ZrNbTe<sub>4</sub> (space group P-3m1, #164), neutral H interstitial (H<sub>i</sub>), cell size N<sub>atoms</sub> = 24 | r²SCAN+D3(BJ) | displacement d<sub>max</sub> of the most displaced host atom: 0.556 Å
TiW<sub>2</sub>AgAl<sub>5</sub> (space group Fmm2, #42), (010) face, t<sub>film</sub> = 13.5 Å | DFT (PBEsol) | E<sub>surf</sub>: 1.8 J m-2
HfTa<sub>3</sub>Si<sub>2</sub> (space group Fmm2, #42), neutral Hf antisite on the Ta site (Hf<sub>Ta</sub>) (next to 4 Hf, 4 Si and 7 Ta), 36-site supercell, all Δμ = 0 relative to the elemental phases | PET-OMat-S (machine-learned potential) | ΔE<sub>f</sub>: -0.2 eV
BaPd<sub>6</sub>Ge<sub>4</sub> (space group P-6m2, #187), Zn-for-Ge substitution (Zn<sub>Ge</sub>) (9-fold site), 1 out of 12 | HSE06 hybrid DFT | density of electronic states g(E) within roughly 0.4 eV on either side of the Fermi level: 0.321 states/eV per atom
Ca2MgCu4Ga3 (space group C222), Li substituting for Cu (site 2 of 3), 1 in 12 | DFT (PBEsol) | density of electronic states g(E) within roughly 0.4 eV on either side of the Fermi level: 0.473 states/eV per atom
MgYPd4Sn2 (space group C2/m) | SevenNet-0 (machine-learned potential) | atomic volume: 19 Å³ per atom
Sc2ZrN3 (space group P-3m1), (10-10) surface, 13.8 Å film | HSE12s (remark: doubtful: it includes the strain energy of another functional's geometry) | E<sub>surf</sub>: 2.8 J m-2
BaSrMg<sub>5</sub>Ag<sub>5</sub> (space group Pmmm, #47) | SevenNet-0 (machine-learned potential) | polycrystalline shear wave velocity: 1.905 km s⁻¹ | Debye temperature derived from elastic moduli: 218.8 K
Pb<sub>3</sub>CdTe<sub>4</sub> (space group R-3m, #166), (11-20) face, t<sub>film</sub> = 4.5 Å | r2SCAN meta-GGA | computed energy gap: 1.4 eV
Au<sub>5</sub>Ag<sub>4</sub>In<sub>6</sub> (space group Cm, #8), Zn-for-In substitution (Zn<sub>In</sub>) (site 1 of 6), 1 out of 18 | DFT (PBEsol) | density of electronic states g(E) within roughly 0.4 eV on either side of the Fermi level: 0.354 states/eV per atom
CdAs2 (space group P41212), (001) surface, 15.4 Å film | r²SCAN+D3(BJ) | computed lowest direct bandgap: 1.559 eV
Sr2Ca2SbBiO (space group I4mm) | SevenNet-l3i5+D3(BJ) (machine-learned potential) | lowest zone-center optical phonon frequency (negative if imaginary): 54.68 1/cm
Ag<sub>3</sub>AuIn<sub>8</sub> (space group P422, #89) | DFT (PBEsol) | bulk modulus: 69 GPa
CsTe<sub>2</sub>O<sub>6</sub> (space group Fd-3m, #227), neutral Te vacancy (V<sub>Te</sub>), 36-site supercell, all Δμ = 0 relative to the elemental phases | mBEEF (remark: doubtful: it includes the strain energy of another functional's geometry) | ΔE<sub>f</sub>: 8.6 eV
Mg<sub>3</sub>RhAg<sub>2</sub> (space group P-3m1, #164), neutral Rh vacancy (V<sub>Rh</sub>), cell size N<sub>atoms</sub> = 48 | TM | density of electronic states g(E) within roughly 0.4 eV on either side of the Fermi level: 0.339 states/eV per atom
Ta<sub>3</sub>W (space group R-3m, #166), neutral W vacancy (V<sub>W</sub>), 32-atom supercell, W-rich conditions | DFT (PBEsol) | ΔE<sub>f</sub>: 4.0 eV
ordered Cd<sub>0.75</sub>Hg<sub>0.25</sub>As<sub>2</sub> (space group C222, #21) | r2SCAN meta-GGA | mixing enthalpy with respect to I4122 CdAs<sub>2</sub> and I4122 HgAs<sub>2</sub>: 3.332 meV per atom
InGa<sub>3</sub>AlP<sub>3</sub>As<sub>2</sub> (space group C222, #21) | GFN1-xTB (tight binding) | atomic volume: 23 Å³ per atom
ZrIr2In (space group I4/mmm), (100) surface, 4.3 Å film | r2SCAN meta-GGA (remark: doubtful) | density of electronic states g(E) within roughly 0.2 eV on either side of the Fermi level: 0.647 states/eV per atom
Sr<sub>2</sub>AuAl<sub>7</sub> (space group P4mm, #99), Ni-for-Al substitution (Ni<sub>Al</sub>) (site 1 of 5), 1 out of 28 | r²SCAN+rVV10 | density of electronic states g(E) within roughly 0.4 eV on either side of the Fermi level: 0.302 states/eV per atom
AgFeO<sub>2</sub>, (001) slab, ~10 Å thick, indexed on the ordered crystal's axes, outermost Ag replaced by Cu | r2SCAN meta-GGA (remark: doubtful) | workfunction: 4.6 eV
TlO3Cl (space group R3m), (11-20) surface, 6.0 Å film | DFT-LDA | computed lowest direct bandgap: 4.330 eV
WTiSiC<sub>3</sub> (space group P3m1, #156) | r²SCAN+SOC (remark: doubtful: it includes the strain energy of another functional's geometry) | ΔH<sub>f</sub>: 0.0 eV per atom
Pt₂AuTe₃ (space group P3̄m1), (0001) face, film 10.2 angstroms in thickness | SOGGA | workfunction: 4.8 eV